formula, theory, remark, result
cubic-phase GaN containing 10^17.85 Mg atoms/cm³ after growth at 1350 °C with anion share 1, r2SCAN, -, electron chemical potential at room temperature 0.143 eV
Al-doped GeO2 (10^18 cm⁻³) grown at 1100 °C with an anion share of 1, r2SCAN, -, electron chemical potential at room temperature 0.118 eV; log10 of the solubility limit in cm⁻³ 20.61; dopant supersaturation -1.46 eV
"ZnO, doped with 10^16.5 cm⁻³ Na, grown at 1100 °C with anion share 1 and 10^0 bar of hydrogen, annealed at 900 °C", HSE (33% exact exchange) defect energies in mass-action equations, "hydrogen from H2 or its compound with the anion, whichever gives it the lower chemical potential", electron chemical potential at room temperature 0.447 eV; log10 of the solubility limit in cm⁻³ 18.12; dopant supersaturation -0.752 eV
"AlN, doped with 10^16.5 cm⁻³ Mg, grown at 950 °C with anion share 0.8 and 10^−1 bar of hydrogen, annealed at 800 °C", r2SCAN, "hydrogen from H2 or its compound with the anion, whichever gives it the lower chemical potential", electron chemical potential at room temperature 0.265 eV